Calculated properties

crystal & space group & case & functional & remark & result \\
\hline
AlB2-type NbB2 & P6/mmm & - & revPBE & - & D(E) averaged from about 0.2 eV below to about 0.2 eV above E$_{F}$ 0.360 states/eV per atom; mean Fermi velocity ⟨v$_{F}$⟩ 7.932 10⁵ m/s \\
rhombohedral SnGe$_{6}$Si & R3m & +2% (11-20) biaxial strain, out-of-plane dimension fixed & GFN1-xTB (tight binding) & - & D(E) averaged from about 0.2 eV below to about 0.2 eV above E$_{F}$ 0.047 states/eV per atom; E$_{strained}$ − E$_{unstrained}$ 9.293 meV per atom; average in-plane stress (tensile positive) 2.829 GPa \\
monoclinic MoTiCr$_{2}$N$_{4}$ & P2/m & at the lattice parameters of HfTiCr$_{2}$N$_{4}$ & DFT (r2SCAN) & doubtful & D(E) averaged from about 0.2 eV below to about 0.2 eV above E$_{F}$ 0.440 states/eV per atom; spin polarization around the Fermi energy 28.36 %; largest single-site spin moment (m$_{max}$) 2.703 μB \\
trigonal Co$_{2}$PdSi$_{6}$ & P-3m1 & at the lattice parameters of Co$_{2}$NiSi$_{6}$ & DFT (PBEsol) & - & D(E) averaged from about 0.2 eV below to about 0.2 eV above E$_{F}$ 0.218 states/eV per atom \\
1T-PtSe$_{2}$ & - & - & rev-vdW-DF2 & - & D(E) averaged from about 0.2 eV below to about 0.2 eV above E$_{F}$ 0.216 states/eV per atom \\
orthorhombic V$_{3}$Zn & Pmm2 & - & vdW-DF-cx & - & D(E) averaged from about 0.2 eV below to about 0.2 eV above E$_{F}$ 1.192 states/eV per atom \\
trigonal PdCuIn & P3m1 & - & DFT (PBE) & - & D(E) averaged from about 0.2 eV below to about 0.2 eV above E$_{F}$ 0.362 states/eV per atom \\
cubic PbNbO$_{3}$ & Pm-3m & - & DFT (PBE) & - & D(E) averaged from about 0.2 eV below to about 0.2 eV above E$_{F}$ 0.378 states/eV per atom \\
ZrTi2N2O & I4mm & +0.5% biaxial strain in the (100) plane & RPBE & - & D(E) averaged from about 0.2 eV below to about 0.2 eV above E$_{F}$ 0.522 states/eV per atom; E$_{strained}$ − E$_{unstrained}$ 0.632 meV per atom; average in-plane stress (tensile positive) 1.683 GPa \\
monoclinic Ta$_{2}$Nb$_{2}$AsP$_{3}$ & C2 & uniaxial strain ε = +2% along [100] & DFT-LDA & doubtful & D(E) averaged from about 0.2 eV below to about 0.2 eV above E$_{F}$ 0.103 states/eV per atom \\
TiNbB2 & P4/mmm & - & LDA (VWN)+SOC & - & D(E) averaged from about 0.2 eV below to about 0.2 eV above E$_{F}$ 0.359 states/eV per atom; mean Fermi velocity ⟨v$_{F}$⟩ 6.573 10⁵ m/s \\
CrNbS4 & P-6m2 & at 6 GPa & rVV10 & doubtful & D(E) averaged from about 0.2 eV below to about 0.2 eV above E$_{F}$ 0.466 states/eV per atom \\